Formula, System, Theory, Remark, Segregation energy (from the interior of Si) [eV], Potential step from the dopant (rise of SiO2's bands against Si's) [eV]
"H as an interstitial at the interface of SiO2 on Si(110), graded model", 1.59×10¹⁴ per cm², r2SCAN, another sort of site lies lower; an idealized interface; this method failed its lab check, -0.70, -0.13